| formula | space group | case | theory | surface energy [J/m^2] |
|---|---|---|---|---|
| tetragonal tricopper diborate (Cu3(BO3)2) | I-4, No. 82 | (110) facet | r2SCAN+U+rVV10 | 1.55 |
| In4GaAs5 | I-4 | (110) surface | r2SCAN+rVV10 | 0.88 |